1. VO(OH)2-OVO(OH)2(aq), before any attack on the bond shown by the dash: ωB97M-V/SMD//B3LYP-D4 WBI of the V–O bond to the leaving group 0.85, charge of the central V in Knizia's intrinsic atomic orbital scheme 1.51 e, partial charge on the leaving oxygen from intrinsic atomic orbital analysis -0.74 e, E_HOMO -11.368 eV, energy of the lowest unoccupied molecular orbital (which may be diffuse) -0.835 eV